Computed values

ωB97X-D3(BJ) run on initial complex of HfHF₃ with AlH₃ on the gas-phase ligand-exchange pathway to HfH₂F₂ + AlH₂F, in the singlet electronic state finished: H-Al Mayer bond order (additional bond between the two reactants) = 0.63, total Hirshfeld charge on the first reactant's atoms = -0.10 e